Computed values

optB88-vdW on rev-vdW-DF2 geometries run on uncoated GaN(10-10) substrate, ordered monolayer of the sulfonic acid C8H18O3S (R-SO3H → RSO3* + H*, R = octyl, H* on a surface anion), molecular coverage 2.43 nm⁻², 2 per periodic cell (remark: this kind of calculation missed its lab check; such changes were mostly too negative) finished: work function shift ΔΦ on coating (vacuum-level step, excluding band bending) = -0.10 eV
BEEF-vdW on rev-vdW-DF2 geometries run on bare Cu(110), ordered monolayer of the phosphonic acid C8H19O3P (R-PO(OH)2 → RPO3H* + ½ H2, R = octyl), 4.46 molecules per nm², 2 per cell (remark: this kind of calculation missed its lab check; such changes were mostly too negative; a thicker slab binds a little more weakly) finished: ΔΦ = -0.30 eV